Calculated properties

1. α-cristobalite SiO2(101) surface with 4.9 NH2/nm², reaction N-H* + AlMe3 → N-AlMe2* + CH4 (first ligand exchange), cell area 1.63 nm²: r2SCAN+rVV10 (remark: the surface is metastable, as it has a lower form) vacuum-aligned highest occupied eigenvalue of the slab in the final state without any gas-phase product -6.05 eV, slab LUMO energy relative to vacuum after the reaction step (any gaseous product removed) -0.74 eV, shift in the cell's dipole toward the vacuum after the step and purge of any gaseous product, referenced to the pre-step surface -0.18 e Å
2. F-terminated Si(110) (one F per surface Si atom), etch step (*Si)SiF3 → *SiF + SiF2(g) (SiF2 leaving; once the site has reacted with 2 F2), cell area 1.25 nm²: r2SCAN+rVV10 (remark: its k-points omit Γ, so the gap may be too wide) vacuum-aligned HOMO level of the starting slab -7.05 eV, lowest unoccupied level of the slab relative to the vacuum level before reaction -5.03 eV